| formula | symmetry | case | method | remark | result |
|---|---|---|---|---|---|
| β-Ga2O3 | - | Ga-site Pt, charge 0, spin 1/2, on the Ga site with 6 O at a mean 2.00 Å, about C1 symmetry, nucleus: O with 2 Ga at 1.84 to 1.95 Å and 1 Pt at 2.02 Å, 2.02 Å from the atom with the most spin | r²SCAN on HSE06 geometries | in a test radical the isotropic part was over 25% off the all-electron value | a_iso(¹⁷O) -12.7 MHz; electron–nuclear dipolar coupling constant T for ¹⁷O (A∥ = A_iso + 2T) -2.90 MHz |
| ordered Hf0.5Zr0.5O2 | Pc, No. 7 | O-site N neighboring Hf-site Sr, polar orthorhombic phase, Hf and Zr in alternate (001) planes, charge +2, spin 1/2, on the O site with 2 Hf and 1 Zr at a mean 2.11 Å, about C1 symmetry, nucleus: O with 1 N at 1.35 Å, 2 Hf at 2.35 Å and 2 Zr at 2.48 to 2.51 Å, 1.35 Å from the atom with the most spin | PBEsol on HSE06 geometries | - | a_iso(¹⁷O) -8.81 MHz; electron–nuclear dipolar coupling constant T for ¹⁷O (A∥ = A_iso + 2T) -30.2 MHz; ¹⁷O C_Q -10.7 MHz; spin density integrated over the atom's Voronoi cell 0.172 electrons |
| monoclinic ZrO2 | P21/c, No. 14 | Zr-site Si neighboring an O interstitial, charge -1, spin 1/2, about C1 symmetry, nucleus: O with 1 O at 1.99 Å and 3 Zr at 2.16 to 2.17 Å, 1.99 Å from the atom with the most spin | PBEsol on HSE06 geometries | this charge is never the stable one | a_iso(¹⁷O) -42.7 MHz; electron–nuclear dipolar coupling constant T for ¹⁷O (A∥ = A_iso + 2T) -65.7 MHz; ¹⁷O C_Q -5.12 MHz; spin density integrated over the atom's Voronoi cell 0.415 electrons |
| θ-Al2O3 | C2/m | vacancy of Al next to interstitial H, charge 0, spin 1, on the Al site with 4 O at a mean 1.77 Å, about C1 symmetry, nucleus: O with 3 Al at 1.80 to 1.94 Å, 3.05 Å from the atom with the most spin | DD-PBE0 on HSE06 geometries | - | a_iso(¹⁷O) -28.7 MHz; electron–nuclear dipolar coupling constant T for ¹⁷O (A∥ = A_iso + 2T) -42.7 MHz; ¹⁷O C_Q -7.49 MHz; spin density integrated over the atom's Voronoi cell 0.519 electrons |